{"formula": "bare Cu(111)", "case": "tricarbonyl(1,3-cyclohexadiene)ruthenium adsorbed on a full inhibitor layer of acetic acid (bound by AcOH → C2H3O2* + ½ H2; 6.7 per nm²), less one molecule per cell,, 1.48 nm² cell, gas at 10 Pa", "xc": "transition-state theory on optB88-vdW//r2SCAN+rVV10", "remark": "not checked against measurements; with estimated vibrations", "log10 of the equilibrium fractional coverage of the molecular (non-dissociated) precursor state at 250 °C, ignoring its reactions": -7.3}
{"formula": "W(110) (clean surface)", "case": "tetrakis(ethylmethylamido)hafnium adsorbed on a full inhibitor layer of butanethiol (bound by BuSH → C4H9S* + ½ H2; 6.1 per nm²), less one molecule per cell,, 1.48 nm² supercell, gas pressure 10 Pa", "xc": "transition-state theory on optB88-vdW//r2SCAN+rVV10", "remark": "not checked against measurements; the reference layer relaxed to a lower form; with estimated vibrations", "log10 of the equilibrium fractional coverage of the molecular (non-dissociated) precursor state at 250 °C, ignoring its reactions": -8.2}
{"formula": "methylated amorphous SiO2 (a model of SiOCH), with 2.8 Si-CH3 and 1.4 OH per nm², carrying the product of O-H* + Ru(acac)2(CO)2 → O-Ru(acac)(CO)2* + Hacac", "case": "H2 adsorbed, 1.45 nm² supercell, gas pressure 10 Pa", "xc": "transition-state theory on HSE06-D3(BJ)//r2SCAN+rVV10", "remark": "not checked against measurements; one patch of a glass that a learned potential made; the slab may have a lower form", "log10 of the equilibrium fractional coverage of the molecular (non-dissociated) precursor state at 250 °C, ignoring its reactions": -7.7}
{"formula": "a-HfO2 with an OH site density of 6.7 sites/nm²", "case": "H2O adsorbed on a full inhibitor layer of 2,2,6,6-tetramethyl-3,5-heptanedione (enol) (bound by Hthd + OH* → C11H19O2* + H2O; 1.7 per nm²), 1.19 nm² supercell, gas pressure 10 Pa", "xc": "transition-state theory on ωB97M-V//r2SCAN+rVV10", "remark": "r2SCAN+rVV10 missed its lab check on layers' densities and losses; one patch of a glass that a learned potential made", "log10 of the equilibrium fractional coverage of the molecular (non-dissociated) precursor state at 250 °C, ignoring its reactions": -1.9}
{"formula": "(2×2)-O/Ru(0001) with 1/4 ML of O at hcp sites", "case": "bis(ethylcyclopentadienyl)ruthenium adsorbed on a full inhibitor layer of butanethiol (bound by BuSH → C4H9S* + ½ H2; 5.7 per nm²), 1.76 nm² supercell, gas pressure 10 Pa", "xc": "transition-state theory on rev-vdW-DF2//r2SCAN+rVV10", "remark": "not checked against measurements; with estimated vibrations", "log10 of the equilibrium fractional coverage of the molecular (non-dissociated) precursor state at 250 °C, ignoring its reactions": -10.9}
{"formula": "pristine (100) surface of TiN", "case": "dicarbonyl(cyclopentadienyl)(ethyl)ruthenium adsorbed on a full inhibitor layer of acetic acid (bound by AcOH → C2H3O2* + ½ H2; 5.6 per nm²), less one molecule per cell,, 1.78 nm² supercell, gas pressure 10 Pa", "xc": "transition-state theory on optB88-vdW//r2SCAN+rVV10", "remark": "not checked against measurements; with estimated vibrations", "log10 of the equilibrium fractional coverage of the molecular (non-dissociated) precursor state at 250 °C, ignoring its reactions": -1.8}